| Formula | Space group | System | Method | Remark | Shortest Ga–Ga distance [Å] | Closest Ga···Si contact [Å] | Closest Ga···Ni contact [Å] | Shortest Si–Si distance [Å] | Closest Si···Ni contact [Å] | Shortest Ni–Ni distance [Å] |
|---|---|---|---|---|---|---|---|---|---|---|
| NiSi | Pnma | randomly placed Ga atoms on Si sites, 12.0 per 100 lattice sites, or 24% of the Si sites | GGA-PBEsol | a cell changed shape, which a film might not allow | 2.65 | 2.61 | 2.29 | 2.54 | 2.20 | 2.50 |